First-principles data

compound  system  method  shortest F_ads–Ir_surf bond distance [Å]
F2 adsorbed on the Ir(111)(2×2)-O surface with O in fcc hollows at 1/4 ML  coverage 0.98 per nm², reacted: split into 2 × F (on Ir), 1 F-F bond opened  RPBE  1.97